Compound	Space group	System	Functional	Result	observed
KCNSe	#57	-	r²SCAN	lattice parameter a 6.895 Å; b-axis lattice constant 6.822 Å; lattice parameter c 7.689 Å; density 2.646 g cm⁻³; average nearest-neighbour interatomic distance 1.778 Å; minimum interatomic distance 1.183 Å	KCNSe (P21/c): density 2.347 g/cm³
KNdW2O8	C2/m	-	PBEsol	lattice parameter a 10.18 Å; b-axis lattice constant 10.69 Å; lattice parameter c 7.484 Å	-
TiRhCo2	#123	Ir_{Rh} defect, 1 in every 8 substituted	r²SCAN	lattice parameter a 3.638 Å; lattice parameter c 3.663 Å; doped-site bond distance d_avg, averaged over the 12 nearest neighbours 2.579 Å; lattice volume change on a per-atom basis 0.144 %	-
chalcopyrite AgAlS2	#122	Li_{Al} defect, 1 in every 10 substituted	r²SCAN	lattice parameter a 5.706 Å; lattice parameter c 10.44 Å; doped-site bond distance d_avg, averaged over the 4 nearest neighbours 2.369 Å; lattice volume change on a per-atom basis 0.080 %	-
AgBiTe2	#166	I_{Te} defect, 1 in every 14 substituted	r²SCAN	lattice parameter a 4.413 Å; lattice parameter c 21.26 Å; doped-site bond distance d_avg, averaged over the 6 nearest neighbours 3.243 Å; lattice volume change on a per-atom basis 0.877 %	-
YAuCuIn	#216	-	r²SCAN	lattice parameter a 6.791 Å; density 9.844 g cm⁻³; average nearest-neighbour interatomic distance 2.941 Å; minimum interatomic distance 2.941 Å	-
N5S5Cl	#15	P_{N} defect (site 1 of 3), 1 in every 20 substituted	r2SCAN+D3(BJ)	lattice parameter a 8.052 Å; b-axis lattice constant 14.23 Å; lattice parameter c 7.147 Å; doped-site bond distance d_avg, averaged over the 2 nearest neighbours 2.055 Å; lattice volume change on a per-atom basis 1.299 %	-
BeCd3Te4	#121	Cu_{Cd} defect (site 1 of 2), 1 in every 15 substituted	r²SCAN	lattice parameter a 6.294 Å; lattice parameter c 12.54 Å; doped-site bond distance d_avg, averaged over the 4 nearest neighbours 2.629 Å; lattice volume change on a per-atom basis -1.658 %	-
HfTi7Al2N6	#156	B_{N} defect (site 1 of 6), with 16.7% boron	r²SCAN	lattice parameter a 3.036 Å; lattice parameter c 23.80 Å; doped-site bond distance d_avg, averaged over the 6 nearest neighbours 2.179 Å; lattice volume change on a per-atom basis 2.750 %	-
V9Se8	#1	-	r²SCAN	lattice parameter a 6.699 Å; b-axis lattice constant 6.759 Å; lattice parameter c 6.795 Å	-
orthorhombic SiS2	-	Bi_{S} defect, 1 in every 32 substituted	HSE06+D3	lattice parameter a 5.556 Å; b-axis lattice constant 10.27 Å; lattice parameter c 5.559 Å; doped-site bond distance d_avg, averaged over the 2 nearest neighbours 2.633 Å; lattice volume change on a per-atom basis 1.874 %	-
MgRh2Al	#225	-	r²SCAN	lattice parameter a 6.043 Å; density 7.740 g cm⁻³; average nearest-neighbour interatomic distance 2.617 Å; mean interatomic distance between aluminum and its 8 nearest neighbouring atoms 2.617 Å	-